DFT results

When LiSi2As3 (Imm2) is calculated with r²SCAN, the calculated bandgap is 0.36 eV.